Q: What does r2SCAN meta-GGA give for HoMn₁₂ (I4̄m2, #119)?
A: The density of states at the Fermi level is 0.35 per eV per atom.

Q: What does r2SCAN+rVV10 give for UCl3·7H2O (P-1)?
A: The energy above the convex hull is 0.0 meV per atom, the cohesion energy is 3.80 eV atom⁻¹, the density is 2.98 g/cm3 and the ΔHf (incl. SOC) is -1.289 eV atom⁻¹.

Task: estimate the r2SCAN meta-GGA result for LaPt₄Cu (P6̄m2, #187).
Answer: shear modulus μ 59.8 GPa, elastic modulus (E) 161 GPa, negative ratio of transverse to axial strain 0.35, density 15 g/cm3, bulk modulus under hydrostatic loading 179 GPa and universal anisotropy 0.05

Q: What does r2SCAN meta-GGA give for Dy₃SnC (Pm3̄m, #221)?
A: The electric field gradient Vzz at Sn is 0.00 ×10²¹ V/m² and the electric field gradient Vzz at C is 0.00 ×10²¹ V/m².

Task: estimate the r2SCAN meta-GGA result for Ac₆BiO₁₂ (R3̄, #148).
Answer: NN Bi–O separation 2.15 Å and NN Ac–O separation 2.44 Å

Q: What does r2SCAN with spin–orbit coupling give for RbTlCdF₄ (I4mm, #107)?
A: The valence-band spin splitting is 3 meV, the CB spin splitting is 0.00 meV and the conduction-band spin-splitting constant α is 0.09 eV Å.

Task: estimate the r2SCAN+U result for Fr2TlFeO4 (I-4).
Answer: 6s-projected electron count per Tl site in the occupied bands 0.8, centroid of the occupied Tl 6s PDOS (E_VBM = 0) -5.35 eV, 6p-projected electron count per Tl site in the occupied bands 0.9, centroid of the occupied Tl 6p PDOS (E_VBM = 0) -3.15 eV, 3d-projected electron count per Fe site in the occupied bands 5.7 and centroid of the occupied Fe 3d PDOS (E_VBM = 0) -4.72 eV

Task: estimate the r2SCAN+rVV10 result for La10Bi3Sb3 (P-62m).
Answer: La-5d N(EF) per eV per La atom 0.86, La-4f N(EF) per eV per La atom 0.075, Bi-6s N(EF) per eV per Bi atom 0.006, Bi-6p N(EF) per eV per Bi atom 0.076, Sb-5s N(EF) per eV per Sb atom 0.005 and Sb-5p N(EF) per eV per Sb atom 0.065

Task: estimate the r2SCAN+rVV10 result for Sr2CaUP4 (P2/m).
Answer: volume per atom 25.5 Å³ per atom

Q: What does r2SCAN meta-GGA give for MgRh₄B₄ (P4₂/nmc, #137)?
A: The unscreened Drude plasma frequency ħω_p is 3.79 eV, the minimum Drude plasma frequency over polarization directions is 3.66 eV, the lowest plasmon energy is 22.13 eV, the solar absorptance of an opaque sample is 46 %, the luminous transmittance of a 10 nm thick film is 21 % and the hyperbolic bandwidth is 0.00 eV.

Task: estimate the r2SCAN meta-GGA result for Pr2TiO5 (Pnma).
Answer: mean Bader atomic volume of praseodymium 17.4 Å³, mean Bader atomic volume of titanium 7.8 Å³ and mean Bader atomic volume of oxygen 15.8 Å³

Q: What does r2SCAN meta-GGA give for Sc₅In₄ (P6₃/mcm, #193)?
A: The (ρλ)_max (worst transport axis) is 42.2 ×10⁻¹⁶ Ω m² and the current spin polarisation P is 0.0 %.